Simulation summary

ZnLaSi in Imma was studied in MACE-MPA-0 (machine-learned potential), where its G_VRH equals 40.23 GPa, its VRH Young's modulus equals 100.8 GPa, its VRH Poisson's ratio equals 0.253, its polycrystalline longitudinal elastic wave velocity vl equals 4.622 km s⁻¹, its polycrystalline transverse sound velocity equals 2.659 km s⁻¹ and its Debye temperature ΘD from the average sound velocity equals 310.9 K.

Within PET-OMat-S (machine-learned potential), Al5GaP5As in Cm is found to have a G_VRH of 45.90 GPa, a VRH Young's modulus of 115.3 GPa, a VRH Poisson's ratio of 0.256, an empirically estimated Vickers hardness of 6.930 GPa, a polycrystalline longitudinal elastic wave velocity vl of 7.038 km s⁻¹ and a polycrystalline transverse sound velocity of 4.032 km s⁻¹.

Within MACE-MPA-0 (machine-learned potential), Zr2SbS in R3m is found to have a G_VRH of 62.86 GPa, a VRH Young's modulus of 160.8 GPa, a second-order elastic constant C11 of 176.3 GPa, a second-order elastic constant C12 of 68.94 GPa, a second-order elastic constant C13 of 103.3 GPa and a second-order elastic constant C33 of 208.4 GPa.

Within PET-OMAD-S (machine-learned potential), PtSrO3 in Cmcm is found to have a G_VRH of 71.25 GPa, a VRH Young's modulus of 185.3 GPa, a VRH Poisson's ratio of 0.301, a polycrystalline longitudinal elastic wave velocity vl of 5.285 km s⁻¹, a polycrystalline transverse sound velocity of 2.821 km s⁻¹ and a Debye temperature ΘD from the average sound velocity of 406.8 K.

Zn3Se2Te in P3m1 was studied in PET-OMat-S (machine-learned potential), where its G_VRH equals 24.17 GPa, its VRH Young's modulus equals 62.39 GPa, its second-order elastic constant C11 equals 87.42 GPa, its second-order elastic constant C12 equals 32.74 GPa, its second-order elastic constant C13 equals 27.92 GPa and its second-order elastic constant C33 equals 94.66 GPa.

Within DFT-PBEsol, Zn4Hg2S3Te3 in P3m1 is found to have a G_VRH of 18.67 GPa, a VRH Young's modulus of 50.29 GPa, a second-order elastic constant C11 of 80.52 GPa, a second-order elastic constant C12 of 41.74 GPa, a second-order elastic constant C13 of 36.48 GPa and a second-order elastic constant C33 of 104.8 GPa.

Within PET-OMat-S (machine-learned potential), Mn5Sc in F-43m (remark: not the ground state) is found to have a G_VRH of 47.13 GPa, a VRH Young's modulus of 126.5 GPa, a second-order elastic constant C11 of 199.8 GPa, a second-order elastic constant C12 of 101.0 GPa, a second-order elastic constant C44 of 45.69 GPa and a VRH Poisson's ratio of 0.343.

Within PET-OMat-S (machine-learned potential), TbNbSi in P4/nmm is found to have a G_VRH of 25.77 GPa, a VRH Young's modulus of 70.77 GPa, a second-order elastic constant C11 of 108.2 GPa, a second-order elastic constant C12 of 106.6 GPa, a second-order elastic constant C13 of 63.01 GPa and a second-order elastic constant C33 of 155.7 GPa.

MgCaTe2 in P4/mmm was studied in DFT-PBEsol, where its G_VRH equals 27.19 GPa, its VRH Young's modulus equals 67.69 GPa, its highest Γ-point phonon frequency of the simulation cell equals 203.8 cm-1, its E_mix (ref. CaTe and MgTe, both Fm-3m) equals 46.58 meV atom⁻¹, its VRH Poisson's ratio equals 0.245 and its polycrystalline longitudinal elastic wave velocity vl equals 4.175 km s⁻¹.

Within PET-OMAD-S (machine-learned potential), ordered AlP0.8Sb0.2 in I-4 is found to have a G_VRH of 39.51 GPa, a VRH Young's modulus of 100.8 GPa, a second-order elastic constant C11 of 119.1 GPa, a second-order elastic constant C12 of 48.28 GPa, a second-order elastic constant C13 of 57.23 GPa and a second-order elastic constant C33 of 111.2 GPa.

Mo2MgS4 in Fd-3m was studied in PET-MAD-S 1.6 (machine-learned potential), where its G_VRH equals 5.07 GPa, its VRH Young's modulus equals 14.96 GPa, its second-order elastic constant C11 equals 106.1 GPa, its second-order elastic constant C12 equals 95.51 GPa, its second-order elastic constant C44 equals 4.92 GPa and its VRH Poisson's ratio equals 0.475.

Within PET-OMat-S (machine-learned potential), Al3P2As in I-4m2 is found to have a G_VRH of 44.28 GPa, a VRH Young's modulus of 111.5 GPa, a second-order elastic constant C11 of 145.0 GPa, a second-order elastic constant C12 of 30.30 GPa, a second-order elastic constant C13 of 56.73 GPa and a second-order elastic constant C33 of 116.7 GPa.

NbZrPb2O6 in R3m was studied in SevenNet-l3i5 (machine-learned potential), where its G_VRH equals 38.20 GPa, its VRH Young's modulus equals 103.9 GPa, its second-order elastic constant C11 equals 179.0 GPa, its second-order elastic constant C12 equals 102.0 GPa, its second-order elastic constant C13 equals 96.85 GPa and its second-order elastic constant C33 equals 163.5 GPa.

GaCdCuS3 in Cm was studied in DFT-PBEsol, where its G_VRH equals 27.75 GPa, its VRH Young's modulus equals 74.27 GPa, its VRH Poisson's ratio equals 0.338, its polycrystalline longitudinal elastic wave velocity vl equals 4.924 km s⁻¹ and its polycrystalline transverse sound velocity equals 2.436 km s⁻¹.

Sn2Cu5Ag in Amm2 was studied in MACE-MPA-0 (machine-learned potential), where its G_VRH equals 27.18 GPa, its VRH Young's modulus equals 74.46 GPa, its VRH Poisson's ratio equals 0.370, its polycrystalline longitudinal elastic wave velocity vl equals 3.830 km s⁻¹, its polycrystalline transverse sound velocity equals 1.741 km s⁻¹ and its Debye temperature ΘD from the average sound velocity equals 235.1 K.

BaGaAs in P3m1 was studied in DFT-PBEsol, where its G_VRH equals 23.15 GPa, its VRH Young's modulus equals 58.83 GPa, its second-order elastic constant C11 equals 74.45 GPa, its second-order elastic constant C12 equals 23.60 GPa, its second-order elastic constant C13 equals 33.15 GPa and its second-order elastic constant C33 equals 56.76 GPa.

MgSeO4 in Pmn21 was studied in PET-OMAD-S (machine-learned potential), where its G_VRH equals 38.95 GPa, its VRH Young's modulus equals 98.60 GPa, its energy relative to the Cmcm phase equals 39.78 meV atom⁻¹, its VRH Poisson's ratio equals 0.266, its polycrystalline longitudinal elastic wave velocity vl equals 5.589 km s⁻¹ and its polycrystalline transverse sound velocity equals 3.157 km s⁻¹.

AgBPbO4 in I-4 was studied in MACE-MPA-0 (machine-learned potential), where its G_VRH equals 13.91 GPa, its VRH Young's modulus equals 39.14 GPa, its second-order elastic constant C11 equals 116.6 GPa, its second-order elastic constant C12 equals 83.86 GPa, its second-order elastic constant C13 equals 65.69 GPa and its second-order elastic constant C33 equals 60.43 GPa.

Pd4Ru2Sc3Zr3 in I4/mmm was studied in MACE-MPA-0 (machine-learned potential), where its G_VRH equals 40.52 GPa, its VRH Young's modulus equals 110.1 GPa, its second-order elastic constant C11 equals 180.6 GPa, its second-order elastic constant C12 equals 96.91 GPa, its second-order elastic constant C13 equals 112.2 GPa and its second-order elastic constant C33 equals 162.7 GPa.

Zn2Si2Bi3Sb in C2 was studied in DFT (r2SCAN), where its G_VRH equals 26.24 GPa, its VRH Young's modulus equals 66.70 GPa, its VRH Poisson's ratio equals 0.271, its polycrystalline longitudinal elastic wave velocity vl equals 3.579 km s⁻¹, its polycrystalline transverse sound velocity equals 2.005 km s⁻¹ and its Debye temperature ΘD from the average sound velocity equals 214.4 K.

PbNa2K2O4 in C2/m was studied in MACE-MPA-0 (machine-learned potential), where its G_VRH equals 24.97 GPa, its VRH Young's modulus equals 63.07 GPa, its VRH Poisson's ratio equals 0.263, its polycrystalline longitudinal elastic wave velocity vl equals 4.339 km s⁻¹, its polycrystalline transverse sound velocity equals 2.462 km s⁻¹ and its Debye temperature ΘD from the average sound velocity equals 312.7 K.

RuIrMn2Y2Ge4 in C222 was studied in PET-OMat-S (machine-learned potential), where its G_VRH equals 57.43 GPa, its VRH Young's modulus equals 149.1 GPa, its highest Γ-point phonon frequency of the simulation cell equals 288.1 cm-1, its E_mix (ref. YMnRuGe2 and YMnIrGe2, both I-4m2) equals -3.212 meV atom⁻¹, its VRH Poisson's ratio equals 0.298 and its polycrystalline longitudinal elastic wave velocity vl equals 4.924 km s⁻¹.

Sn2GeSeS2 in Cm was studied in PET-MAD-S 1.6 (machine-learned potential) (remark: doubtful: it relaxed to a cell whose proportions differ from the given one's by over 8%), where its G_VRH equals 15.24 GPa, its VRH Young's modulus equals 38.73 GPa, its highest Γ-point phonon frequency of the simulation cell equals 252.5 cm-1, its VRH Poisson's ratio equals 0.271, its polycrystalline longitudinal elastic wave velocity vl equals 3.125 km s⁻¹ and its polycrystalline transverse sound velocity equals 1.753 km s⁻¹.

GaIn3P2Sb2 in Cm was studied in MACE-MPA-0 (machine-learned potential), where its G_VRH equals 22.10 GPa, its VRH Young's modulus equals 57.80 GPa, its VRH Poisson's ratio equals 0.307, its empirically estimated Vickers hardness equals 3.337 GPa, its polycrystalline longitudinal elastic wave velocity vl equals 3.958 km s⁻¹ and its polycrystalline transverse sound velocity equals 2.087 km s⁻¹.